First-principles data

formula & symmetry & system & theory & remark & substitution energy E$_{sub}$ [eV] \\
\hline
hexagonal GST-147 & P$\bar{3}$m1, No. 164 & substitutional W on the Sb site (W$_{\mathrm{Sb}}$) (site 2 of 2), sublattice concentration 1/16 & MS-B86bl & doubtful: it includes the strain energy of another functional's geometry & 1.8 \\
trigonal Hf$_{3}$S$_{5}$Se$_{5}$Ta$_{2}$ & P3m1, No. 156 & substitutional I on the S site (I$_{\mathrm{S}}$) (site 1 of 5), sublattice concentration 1/15 & rVV10 & - & 0.4 \\
4Hb-tantalum(IV) sulfide & - & substitutional Sn on the Ta site (Sn$_{\mathrm{Ta}}$) (site 2 of 2), sublattice concentration 1/12 & rVV10 & - & 3.9 \\
tetragonal Ni$_{9}$TaZn$_{2}$ & P4/mmm, No. 123 & substitutional In on the Zn site (In$_{\mathrm{Zn}}$), sublattice concentration 1/8 & PET-OMat-S (machine-learned potential) & - & 0.3 \\
tetragonal Cl$_{5}$Cs$_{2}$NbSe & I4mm, No. 107 & substitutional Br on the Se site (Br$_{\mathrm{Se}}$), sublattice concentration 1/4 & HSE06 & doubtful: it includes the strain energy of another functional's geometry & -1.0 \\
Fe3Al2Si3 & P-1 & Hg substituting for Al (15-fold site), 1 in 8 & HSE06 & doubtful: it includes the strain energy of another functional's geometry & 2.9 \\
tetragonal GeRhZr$_{4}$ & I422, No. 97 & substitutional Y on the Zr site (Y$_{\mathrm{Zr}}$), sublattice concentration 1/16 & r2SCAN & - & 0.4 \\
monoclinic ordered Mg$_{0.6}$Zn$_{0.4}$ & C2/m, No. 12 & substitutional Cd on the Zn site (Cd$_{\mathrm{Zn}}$), sublattice concentration 1/12 & PET-MAD-S 1.6 (machine-learned potential) & - & 0.1 \\